Computed values

## orthorhombic HfMnS$_{5}$Sr$_{2}$ (space group Cmc2$_{1}$)
r²SCAN results
spontaneous polarization: 30.9 μC cm⁻²
upper bound on the polarization switching barrier: 42.0 meV per atom
upper bound on the polar well depth: 42.0 meV per atom
intrinsic coercive field E$_{c}$ (upper bound): 46.5 MV/cm
E$_{nonpolar}$ − E$_{polar}$: 42.0 meV per atom

## CaGeTe2 (space group Pm)
r2SCAN+rVV10 results
spontaneous polarization: 36.0 μC cm⁻²
upper bound on the polarization switching barrier: 36.0 meV per atom
upper bound on the polar well depth: 36.0 meV per atom
intrinsic coercive field E$_{c}$ (upper bound): 9.7 MV/cm
E$_{nonpolar}$ − E$_{polar}$: 36.0 meV per atom

## tetragonal tungsten oxide tetrafluoride (space group I4)
r2SCAN+rVV10 results
spontaneous polarization: 54.2 μC cm⁻²
upper bound on the polarization switching barrier: 37.2 meV per atom
upper bound on the polar well depth: 37.2 meV per atom
intrinsic coercive field E$_{c}$ (upper bound): 13.4 MV/cm
E$_{nonpolar}$ − E$_{polar}$: 37.2 meV per atom

## orthorhombic Bi$_{6}$Ca$_{4}$O$_{13}$ (space group Amm2)
r²SCAN results
spontaneous polarization: 71.6 μC cm⁻²
upper bound on the polarization switching barrier: 138 meV per atom
upper bound on the polar well depth: 138 meV per atom
intrinsic coercive field E$_{c}$ (upper bound): 30.1 MV/cm
E$_{nonpolar}$ − E$_{polar}$: 138 meV per atom